Computed values

When the reaction PH3(g) + H* → PH2* + H2(g) (exchange with a surface group; the two bonds swap partners) at a surface Si atom on H-covered Si(001)-(2×1) whose reaction site has one C atom directly underneath (lateral cell area of 2.36 nm²) is calculated with HSE06-D3(BJ)//r2SCAN+rVV10 (remark: not checked against measurements), the activation barrier from the adsorbed state is 1.99 eV, the TS energy vs. separated reactants is 1.71 eV, the ΔE‡_rev (adsorbed products) is 2.09 eV and the overall energy barrier including desorption (largest rise from any state to a later one) is 1.99 eV.

When a substitutional Cu dopant (Cu_Ge) in diamond-cubic Ge in Fd-3m (spin-polarized, total moment 1 μB at charge state -2 and 0 μB at charge state -3) is calculated with DD-r2SCAN (remark: such values missed their lab check), the luminescence band width at 0 K for capture of a hole by the defect with charge -3 is 0.05 eV.

When gaseous RuCl3 is calculated with ωB97M-V//ωB97X-D3(BJ), the 2S + 1 of the lowest-energy spin state is 4.

When Zn on B's site in BN in F-43m (charge -1, no free-carrier scattering) is calculated with r2SCAN + T-matrix and Boltzmann transport (remark: this method missed its lab check on dopants that give free carriers; the defect's scattering is probably a little low), the defect concentration for a 10% reduction in lattice thermal conductivity at 300 K is 3.6e+18 per cm³ and the defect concentration for a 50% reduction in lattice thermal conductivity at 300 K is 6.7e+19 per cm³.

When one Ne atom in organosilicate glass (SiCOH) with 25% of its bridges as Si-CH₂-Si (Si₃₂C₁₆O₄₈H₃₂ model) (min.-energy site, 1 cell, d(center–nearest atom) = 2.53 Å in pristine glass, min. contact d(Ne···H) = 2.58 Å) is calculated with r2SCAN+rVV10 (remark: not checked against measurements; the glass is a bond-switching model), the energy of solution from the gas phase (negative if energetically favourable) is -0.14 eV and the ZPE correction to E_sol is 0.01 eV.

We ran r²SCAN on C at an interstitial site (Cᵢ) in Al₅Mo in R-3c and found that its relaxation volume in a 192-site supercell is 11.5 Å^3 and its distance from the point-defect atom to the closest aluminum atom is 1.90 angstrom.

When YCu2Si2 in I4/mmm is calculated with r2SCAN+SOC + Boltzmann transport (remark: the same calculation in r2SCAN missed its lab check), the electron-phonon resistivity at 673 K along [100] is 24.3 micro-ohm cm, the ρ_ph along the c axis at 673 K is 24.0 micro-ohm cm and the orientationally averaged phonon-limited resistivity at 673 K is 24.2 micro-ohm cm.

When the AbbA BaC structure of the antiparallel (AP) bilayer with HfS₂ above GaS (sites labeled bottom to top, uppercase for anions and lowercase for cations, strained to the same lattice parameter) is calculated with r2SCAN+rVV10 (remark: not checked against measurements), the spacing of the atomic planes bounding the van der Waals gap is 3.174 angstrom, the electrostatic potential difference (vacuum above minus vacuum below) is -8.8 mV, the interlayer C-mode frequency (rigid-layer approximation) is 13.1 cm^-1, the interlayer breathing mode of rigid layers is 30.6 cm^-1 and the interlayer charge transfer (electrons moved from the lower to the upper layer) is 0.33 ×10¹² cm⁻².

When the gas-phase dissociation Si(nBu)Cl2⁺ → SiCl2⁺ + nBu is calculated with ωB97M-V//ωB97X-D3(BJ) (remark: not checked against measurements), the 0 K dissociation energy is 4.79 eV.

We ran r2SCAN+rVV10 on the reaction Ru(tmm)(CO)3 → C7H5O3Ru* + H* (by C-H scission; Ru(tmm)(CO)3 = tricarbonyl(trimethylenemethane)ruthenium) at a full inhibitor layer of ethanol (bound by EtOH → C2H5O* + ½ H2; 6.7 per nm²) on clean W(110) surface (slab cell with a surface area of 1.48 nm²) (remark: the inhibitors move aside, over an unknown barrier) and found that its C–H distance of the forming or breaking bond in the activated complex is 1.66 angstrom, its H–W distance of the forming or breaking bond in the activated complex is 1.77 angstrom and its C–W distance of the forming or breaking bond in the activated complex is 2.43 angstrom.

When the reaction SiO* → O* + Si* on Si-terminated tetragonal MoSi2(112) precovered with 14.5 O per nm² (1.24 nm² cell) is calculated with r2SCAN+rVV10//rev-vdW-DF2 (remark: not checked against measurements; the surface itself rearranges; the layer rearranges into a higher form than its reference, and a lower one may exist; the layer has a lower arrangement that the search missed; may include a further rebuilding of the surface), the energy of reaction with all species adsorbed separately is 1.21 eV.

We ran ωB97M-V//ωB97X-D3(BJ) on the gas-phase protolysis Ru(dmpd)2 + HCl → Ru(dmpd)Cl + Hdmpd (Hdmpd: 2,4-dimethyl-1,3-pentadiene, dmpd: 2,4-dimethylpentadienyl) (remark: this method missed its lab check on activation energies) and found that its enthalpy change at 298 K from the separated reactants to the singlet activated complex of step 1 of 2 is 32.3 kJ/mol.

We ran rev-vdW-DF2//r2SCAN+rVV10 on N2O adsorbed on α-cristobalite SiO2(101) with 4.9 Si-CH3 per nm² (coverage 0.61 per nm², reacted: CH3N2O (with CH3 from the surface, on Si)) (remark: not checked against measurements; other products may be lower) and found that its reactive adsorption energy relative to the gas-phase molecule (negative = exothermic) is -0.46 eV.

When the gas-phase reaction Ga(NEt2)3 → GaH(NEt2)2 + EtN=CHMe is calculated with transition-state theory on PBE0-D3(BJ) (remark: not checked against measurements), the log10 of the high-pressure-limit rate constant in s⁻¹ at 200 °C is -5.1, the log10 of the high-pressure-limit rate constant in s⁻¹ at 300 °C is -2.0 and the log10 of the high-pressure-limit rate constant in s⁻¹ at 400 °C is 0.3.

When the alpha-PbO₂-type polymorph of TiO₂ with 1 bismuth and 1 tantalum co-substituted for titanium in every 8 formula units (most favorable arrangement found, P1 symmetry, no external stress) is calculated with r2SCAN+rVV10 (remark: not checked against measurements; the α-PbO2-type cell is partly reconstructed; the α-PbO2-type cell's phonons weren't tested), the smallest unit cell dimension is 4.664 angstrom, the intermediate unit-cell dimension is 4.999 angstrom, the largest lattice constant is 5.532 angstrom, the V/f.u. is 32.20 Å^3 and the maximum atomic displacement from ideal positions is 0.78 angstrom.

We ran ωB97X-D3(BJ) on gaseous i-C3F7I⁺ (doublet, cation of: heptafluoro-2-iodopropane) and found that its ZPVE is 1.062 eV.

We ran harmonic transition-state theory on rev-vdW-DF2 on SiH₃SiHSiH₃* → SiH₃SiH* + SiH₃* on Si-terminated Mo₃Si(110) (remark: this method missed its lab check on barriers; an adsorbate has partly split) and found that its log10 of the forward rate constant in s⁻¹ at 200 °C is 8.7, its log10 of the forward rate constant in s⁻¹ at 300 °C is 9.5, its log10 of the forward rate constant in s⁻¹ at 400 °C is 10.0 and its log10 of the reverse rate coefficient in s⁻¹ per surface site at 300 °C, for unit coverages of the reacting species is 3.0.

When the silicon adatom on a (211)-oriented, Si-terminated surface of CuAl₂-structure Ta₂Si (top atoms rearranged into the most stable geometry found in the bulk-terminated surface cell) is calculated with RPBE + transition-state theory with r2SCAN vibrations (remark: the same calculation in r2SCAN missed its lab check on pure metals' adatoms; a lower path may exist; this form of the face wouldn't be stable in equilibrium), the base-10 logarithm of the defect diffusion coefficient (cm²/s) across [-111] at 300 °C is -15.9.

We ran a collision-limit estimate on ωB97M(2)//PBE0-D3(BJ) on the gas-phase reaction ZrMe(OMe)3 → ZrMe(OMe)2 + OMe (remark: not checked against measurements) and found that its log10 of an upper bound on the high-pressure rate constant in s⁻¹ at 200 °C is -35.0, its log10 of an upper bound on the high-pressure rate constant in s⁻¹ at 300 °C is -25.4 and its log10 of an upper bound on the high-pressure rate constant in s⁻¹ at 400 °C is -18.7.

We ran rev-vdW-DF2 on CCHCHCHCC* + O* -> CCHCCHCC* + OH* on Ru (10-15) (remark: this method missed its lab check; the barrier may be too low, as DFT didn't follow the whole path; the barrier may be far too high, as the path may not begin at the reactant's lowest pose) and found that its E_TS − E_IS, with the reactants adsorbed separately as the initial state is 2.34 eV.

We ran ωB97X-D3(BJ) on gaseous CrO2HEt (name: ethylhydridodioxochromium) and found that its ZPVE is 2.184 eV.

When the gas-phase dissociative electron attachment e⁻ + SiMe2(NHMe) → SiMe2 + NHMe⁻ is calculated with ωB97M-V//ωB97X-D3(BJ) (remark: not checked against measurements), the 0 K thermochemical threshold energy is 2.64 eV.

When C₂H₆* dissociation to C₂H₅* + H* at the (111) surface of iridium is calculated with rev-vdW-DF2 (remark: this method missed its lab check), the E_TS − E_IS, with the adsorbed reactant as initial state is 0.52 eV and the apparent activation barrier, referenced to the gas-phase reactant is 0.25 eV.

We ran harmonic transition-state theory on rev-vdW-DF2 on CH₂CHCCH₂* dissociation to CH₂CHCCH* + H* at the (211) surface of rhodium (remark: this method missed its lab check on barriers) and found that its log10 of the forward rate constant in s⁻¹ at 200 °C is 10.6, its log10 of the forward rate constant in s⁻¹ at 300 °C is 11.1, its log10 of the forward rate constant in s⁻¹ at 400 °C is 11.4 and its log10 of the reverse rate coefficient in s⁻¹ per surface site at 300 °C, for unit coverages of the reacting species is 5.7.